Simulation summary

compound & symmetry & method & remark & formation energy referenced to the P-3m1 phases of TaSe$_2$ and TaS$_2$ [meV atom⁻¹] \\
\hline
TaSeS & P3m1 & SevenNet-l3i5 (machine-learned potential) & doubtful: it includes the strain energy of another functional's geometry & 0.999 \\